Computed values

At the mBEEF level, Ta$_{2}$TiHfSe$_{8}$ [P$\bar{1}$] (remark: doubtful: it includes the strain energy of another functional's geometry) shows an energy of mixing from TiTaSe4 and HfTaSe4 in the C2/m structure of 2.080 meV/atom.